Computed values

crystal	space group	method	computed absorption threshold measured from the band-gap energy [eV]	threshold energy for direct absorption of 10 per micrometer [eV]	optical absorption coefficient for vertical transitions at a wavelength of 589 nm [per μm]	ideal solar conversion efficiency of a 0.5 micron thick PV cell without phonon-assisted absorption [%]
TcBr4	P2/c	r2SCAN+rVV10 shifted to the HSE06 gap	0.05	2.50	0.00	15.2